Compound  Space group  System  Functional  Remark  Result  lab value
hexagonal B48 Li9 Na2 Ti19 W1  P6mm, hexagonal  -  DFT (r2SCAN)  -  crystal elongation from the Wulff construction 1; degree of flatness of the equilibrium particle shape 11.85; fraction of the Wulff shape covered by the predominant {hkl} family 85 %; ⟨γ⟩_Wulff 0.60 J/m^2; sphericity Ψ of the equilibrium particle shape 0.41  -
tetragonal germanium oxide  I4<sub>1</sub>/amd, tetragonal  -  hybrid DFT (HSE06)  -  computed VBM–CBM gap 4.56 eV  GeO2 (rutile, P42/mnm): band gap = 4.68 eV
NaZnGa3GeTe4  P213  -  r2SCAN+rVV10  -  bulk modulus B<sub>0</sub> 41 GPa  -
(10-10) rhombohedral elemental mercury surface  -  -  r2SCAN+rVV10  -  work function φ 4.35 eV  Hg (solid, R-3m): work function = 4.43 eV (polycrystal, 173 K)
(0001) trigonal O6 Pa2 Tl1 surface  P-3m1, trigonal  -  r2SCAN+rVV10  -  ionization potential (IP) 6.02 eV  -
La3GaO  Pm-3m  (100) surface  RPBE  -  adsorption energy of intact N<sub>2</sub> (RPBE) -1.85 eV  -
monoclinic Cs2 Ge4 K2 O15 Ta2  C2, monoclinic  -  DFT (r2SCAN)  -  ΔH<sub>f</sub> -2.27 eV atom⁻¹  -
triclinic As2 Se7 Sr10  P-1, triclinic  -  hybrid DFT (HSE06)  -  computed minimum direct band gap 1.92 eV  -
(010) orthorhombic Cu2 Rb1 Ta1 Te4 surface  Ama2, orthorhombic  -  r2SCAN+rVV10  -  surface energy γ 0.21 J/m^2  -
Zr3Os2Cd2  I4/mmm  -  DFT-PBEsol  -  magnetic moment 0.00 μB per atom  -
Al5Si4C4N5  P3m1  (11-20) surface, against: TiO2  r2SCAN+rVV10  -  ionization energy (IE) calculated with a semilocal XC functional 4.56 eV; electron affinity χ from a semilocal functional 4.09 eV  -
(101) tetragonal Cd2 Cu5 Ga4 Na1 surface  P4/mbm, tetragonal  -  DFT (r2SCAN)  -  work function φ 4.25 eV  -
hexagonal Mo1 Ni1 P2  P6<sub>3</sub>/mmc, hexagonal  -  DFT (r2SCAN)  -  calculated density 6.72 g/cc; E<sub>coh</sub> per atom 4.89 eV atom⁻¹; density of states at the Fermi level 0.257 per eV per atom  -
Zr6ON5  C2/m  -  DFT (r2SCAN)  -  calculated density 7.25 g/cc; energy relative to competing phases 53 meV atom⁻¹; E<sub>coh</sub> per atom 7.14 eV atom⁻¹; density of states at the Fermi level 0.37 per eV per atom  -
(001) orthorhombic Mn1 Ni1 Sn1 surface  Cmcm, orthorhombic  -  DFT (r2SCAN)  on (001), S next to Mn, H to Mn and Ni  E<sub>FS</sub>(H<sub>2</sub>S dissociation, adjacent fragments, r²SCAN) -1.48 eV  -
tetragonal hafnium silicon selenide  P4/nmm, tetragonal  -  r2SCAN+rVV10  -  ΔH<sub>f</sub> -1.13 eV atom⁻¹  -